First-principles data

We ran LAK + Landauer transport on the fcc Rh Σ9 (114)[1-10] symmetrical tilt grain boundary containing Cu (substitutional (Rh replaced), solute loading 0.82 atoms per nm²) (remark: the same calculation in r2SCAN missed its lab check on pure metals' clean boundaries; may not be converged) and found that its solute-induced increase in specific grain boundary resistance is 0.025 fΩ m², its specific resistance (resistance × area) is 0.424 fΩ m², its average electron reflection coefficient is 50.4 % and its Landauer conductance per unit area is 1.187 ×10¹⁵ S/m².